EAM (force field) run on Fe4MgTi (#216) finished: cell volume per atom = 14.1 Å^3/atom
DFT-r2SCAN run on La2B2O4SeS (Cm) (remark: doubtful) finished: hole effective mass mh* harmonically averaged over directions = 0.543 m_0
r2SCAN+rVV10 run on AlGaNiZn (#216) finished: D(E) averaged from about 0.2 eV below to about 0.2 eV above EF = 0.420 states/eV per atom, average electron speed at the Fermi level = 6.900 10⁵ m/s
DFT-r2SCAN run on Se6Sn3TaTe2 (#10) (remark: doubtful: it includes the strain energy of another functional's geometry) finished: formation energy = -0.42 eV per atom